DFT results

When a Sn atom (bonded to 4 Cl, and to 2 O of the surface) of intact adsorbed SnCl4 on amorphous HfO2 with 6.7 OH per nm² (coverage 0.84 per nm²) is calculated with r2SCAN ΔSCF on r2SCAN+rVV10 geometries (remark: not checked against measurements; one small patch, and a learned potential made the glass), the Sn 3d5/2 CLS relative to Sn coordinated to 4 Cl in an isolated SnCl<sub>4</sub> molecule is -3.03 eV, the Sn 3d5/2 CLS in the initial-state approximation, relative to Sn bonded to 4 Cl in an isolated SnCl<sub>4</sub> molecule is -1.95 eV and the final-state contribution to the Sn 3d5/2 core-level shift relative to Sn bonded to 4 Cl in gas-phase SnCl<sub>4</sub> is -1.08 eV. When a Sn atom (in C7H19N2Sn; bonded to 2 N and C, and to 2 O of the surface) of the adsorbed product of the step O-H* + Sn(iPr)(NMe2)3 → O-Sn(iPr)(NMe2)2* + HNMe2 on hydroxylated wurtzite ZnO(0001) (5.6 bridging OH/nm²) (coverage = 0.92/nm2) is calculated with PBEsol ΔSCF on r2SCAN+rVV10 geometries (remark: not checked against measurements; the slab has an unscreened polarization field; the product may have lower forms), the core-level Sn 3d5/2 binding-energy shift (relative to Sn bonded to 3 N and C in gaseous Sn(iPr)(NMe2)3) is -1.83 eV. We ran HSE06 ΔSCF on r2SCAN+rVV10 geometries on a surface Sn atom (bonded to 5 O, and to O of the adsorbate; 1.9 Å below the adsorbate-free surface's top heavy atom) beside the adsorbed product of the step OH* + AcOH → OAc* + H2O on hydroxylated SnO<sub>2</sub>(110) surface of rutile carrying 4.7 terminal plus 4.7 bridging OH per nm² (coverage = 0.78/nm2) (remark: its lab check passed, but had no case like this; the product may have lower forms) and found that its Sn 3d5/2 relative binding energy (substrate line set to zero) is 0.24 eV.